Computed values

* CsTlRuBr6 in P4/nmm: N12 (remark: doubtful: it includes the strain energy of another functional's geometry) ΔE vs. F-43m order -7.357 meV/atom
* PdRb2H6 in Fm-3m, No. 225, -0.5% biaxial strain in the (001) plane: vdW-DF-C09 (remark: doubtful) hole effective mass (harmonic mean over directions) 4.180 mₑ
* NiCo4 in Immm, No. 71, -1% biaxial strain in the (100) plane: PBEsol (remark: doubtful) E(ε) − E(0) 3.179 meV/atom
* Ti2WS6 in P-31m, No. 162: PBEsol+SOC near-Fermi-level density of states (DOS, window half-width ≈ 0.2 eV) 0.593 states/eV per atom, largest atomic spin magnetic moment 0.709 Bohr magnetons, maximum absolute m_orb over all atomic sites 0.071 Bohr magnetons
* Cu2SiTe3 in Cm, No. 8: optB88-vdW (remark: doubtful: it includes the strain energy of another functional's geometry) formation enthalpy 0.02 eV/atom
* AlMn3Zr2 in R-3m, No. 166, at 5 GPa: optPBE-vdW average volume per atom 14.6 Å3/atom
* CH3N3O2Se in P-1, +1.6% biaxial strain in the (010) plane: HSE06+D3 calculated bandgap 5.17 eV
* FeHfSi in P4/nmm, No. 129: HSE06 bulk modulus B0 158 GPa